First-principles data

[GGA-PBEsol] CuAlSiSe₄ in Ama2 (remark: doubtful: it includes the strain energy of another functional's geometry): E_f = -0.38 eV/atom
[GGA-PBEsol] Na2CdSe2O6 in R-3m (remark: doubtful: it includes the strain energy of another functional's geometry): E_f = -1.24 eV/atom
[GGA-PBE] Ba₆TiSiO₁₀ in I4̄2m (remark: doubtful: it includes the strain energy of another functional's geometry): E_f = -2.86 eV/atom
[DFT-LDA] Ti₃SiSe₈ in C2/m: E_f = -0.84 eV/atom
[PBE+U] BaNb5VO16 in Amm2: E_f = -2.92 eV/atom
[PET-OMat-S (machine-learned potential)] ZrCoNiSi₂ in I4̄m2: E_f = -0.79 eV/atom
[GGA-PBE] Cd₅Se₂Te₃ in Cm: E_f = -0.52 eV/atom
[PET-OMat-S (machine-learned potential)] FeCoB₂ in P2₁/m: E_f = -0.36 eV/atom
[TPSS] cubic perovskite rubidium germanium iodide: E_f = -0.91 eV/atom
[GGA-PBE] antimony tetroxide in P4₂/mnm: E_f = -0.97 eV/atom [experiment: SbO2 (phase not stated): formation enthalpy -1.641 eV/atom (298 K)]
[rSCAN] PZT 50/50 in Imm2 (remark: doubtful: it includes the strain energy of another functional's geometry): E_f = -2.62 eV/atom
[DFT-LDA] NaSbF4 in R-3m: E_f = -2.63 eV/atom
[GGA-PBEsol] AlGa₂N₃ in Cm: E_f = -0.91 eV/atom
[PET-MAD-S 1.6+D3(BJ) (machine-learned potential)] Cd₃HgZn₂Se₆ in P3m1: E_f = -0.67 eV/atom
[GGA-PBE] Pb₂Zr₂N₃Cl₃ in Pmm2: E_f = -0.64 eV/atom
[DFT-LDA] VPtSe₄ in P2/m (remark: doubtful: it includes the strain energy of another functional's geometry): E_f = -0.44 eV/atom
[GGA-PBE] TiNbAl₆ in P4/mmm: E_f = -0.41 eV/atom
[GGA-PBE] GeSi₇ in R3m: E_f = 0.01 eV/atom
[revPBE] CrTiCN in Cm (remark: doubtful: it includes the strain energy of another functional's geometry): E_f = -0.83 eV/atom
[DFT-LDA] Al3PAs2 in Imm2: E_f = -0.54 eV/atom
[GGA-PBEsol] Zn2SiGeAs4 in Pc: E_f = -0.14 eV/atom
[GGA-PBE] CdHgSeTe in P3m1: E_f = -0.40 eV/atom
[GGA-PBE] In₂Ga₂AlP₅ in R3m (remark: doubtful: it includes the strain energy of another functional's geometry): E_f = -0.39 eV/atom
[SevenNet-l3i5 (machine-learned potential)] Pd₃Ni₃GeSi₂ in P6̄: E_f = -0.59 eV/atom
[LAK] HfNbSi₄ in Amm2 (remark: doubtful: it includes the strain energy of another functional's geometry): E_f = -0.35 eV/atom
[GGA-PBE] YSc₂Al₂N₅ in R3m (remark: doubtful: it includes the strain energy of another functional's geometry): E_f = -1.44 eV/atom
[GGA-PBE] Mo3Mn3IrPt in Pm: E_f = -0.05 eV/atom
[DFT-LDA] TiZn₂ in Fd3̄m, R32 phase prior to relaxation (remark: doubtful: it includes the strain energy of another functional's geometry): E_f = -0.22 eV/atom
[PET-MAD-S 1.6 (machine-learned potential)] Ti₂Nb₃N₅ in C2/m: E_f = -1.50 eV/atom
[PET-MAD-S 1.6 (machine-learned potential)] Zr2Se3S, sheet: E_f = -1.62 eV/atom
[GGA-PBEsol] In₂AlAsSb₂ in P3m1: E_f = -0.10 eV/atom
[SevenNet-l3i5 (machine-learned potential)] GaAlBN₃ in P3m1: E_f = -0.73 eV/atom